First-principles data

Co35Ta65 as a non-crystalline solid, quenched melt, initial moments set parallel; r2SCAN on PBEsol geometries (remark: this functional tends to overestimate metals' moments; a learned potential made the glass); electronic DOS N(ε_F) per atom 0.85 states/(eV atom)
Ru2Si (space group Pnma, No. 62), self-supporting film (orientation (010), thickness 0.8 nm), 4-layer slab; r2SCAN; g(E_F), electronic density of states per atom at the Fermi level 0.487 states/(eV atom)